| Compound | Case | Theory | Remark | Result |
|---|---|---|---|---|
| the third transition state in the aqueous cleavage of the Si-N bond of Si(NH2)2-NH in the ring Si(NH2)2NH(SiH2NH)2 (a cluster model of silicon nitride) by acid hydrolysis with H3O⁺ | 3 further explicit waters, etchant at 1 mol/L, associative path; at this point: 2 H transfers | ωB97M-V/SMD//B3LYP-D4 | - | Wiberg bond order between the central Si and the leaving N 0.62; central Si atomic charge (IAO) 1.73 e; IAO-derived partial atomic charge on the N being displaced -1.20 e |
| amorphous ternary oxide containing indium and gallium in a mole ratio of 1 to 1 | 13 O atoms (those within 4 Å of the defect) at an O vacancy holding one H (charge +1; as H on metal; the missing O was bonded to 3 In and 1 Ga; nearest metals Ga at 1.8 Å, In at 2.3 Å, In at 2.4 Å, Ga at 3.2 Å and In at 3.3 Å) | r2SCAN meta-GGA | not checked against measurements; a learned potential made the glass; without the cell's charged background, about 0.2 eV higher per unit of positive charge | mean O 1s binding energy shift in the initial-state approximation, relative to the same atoms without the defect -0.01 eV |
| fourth intermediate in the aqueous cleavage of the Si-O bond of Si(NH2)2(OH)-OSiH3 (a cluster model of silicon oxynitride) by water (helped by H3PO4) | 3 further explicit waters, etchant at 1 mol/L, associative path; at this point: adduct | ωB97M-V/SMD//B3LYP-D4 | - | Wiberg bond order between the central Si and the leaving O 0.54; central Si atomic charge (IAO) 1.79 e; IAO-derived partial atomic charge on the O being displaced -1.01 e |
| a shorted capacitor of wurtzite ZnO (0001) between Ta-ended TaN(111) electrodes | 8 cation planes thick, rock-salt TaN strained to fit the film, single domain | HSE06 band edges on the r2SCAN+rVV10 line-up | this method missed its lab check; an interface reacted; sensitive to the k-mesh; carriers spilled into the film in r2SCAN+rVV10, so barriers and fields reflect a pinned band edge, not the interface | electron Schottky barrier height with polarization pointing away from the interface 0.30 eV; n-type Schottky barrier with polarisation pointing towards the interface 0.30 eV; φBp at the interface where P points from the electrode into the film 2.26 eV; φBp at the interface where P points from the film into the electrode 2.25 eV |
| an O vacancy in amorphous In-Zn oxide (In:Zn = 1:3) | 153-atom sample no. 3 | HISS | a learned potential made the glass; not checked against measurements | EC − ε(+2/0) with each charge state at its lowest-energy site -0.17 eV |
| gas-phase ion-pair process e⁻ + AlH(OSiH3) → AlH⁺ + SiH3O⁻ + e⁻ | - | ωB97M-V//ωB97X-D3(BJ) | not checked against measurements | minimum energy thermochemically required for the reaction at 0 K 9.16 eV |
| bare MgO(100) | etch step *Mg + *OH + HCl(g) → *Mg-Cl + H2O(g) (HCl turning OH into H2O; once the site has reacted with 1 HCl), 1.41 nm² cell | rev-vdW-DF2//r2SCAN+rVV10 | not checked against measurements | barrier height ΔE‡ above the adsorbed pre-reaction complex 1.02 eV; E(TS) − E(separated reactants) 0.33 eV; ΔE_overall (maximum of later-state minus earlier-state energy, incl. desorption) 1.26 eV |
| a free-standing (110) film of 5 cation layers cut from polar orthorhombic (Pmn21) HfO2 | indexed on a 3.4 × 5.1 × 3.8 Å cell, at -1.5% biaxial strain, bare | r2SCAN+rVV10 | not checked against measurements; the k-mesh can miss a band edge | electron affinity (EA) based on the bulk conduction band edge, averaged over the top and bottom surfaces 2.94 eV |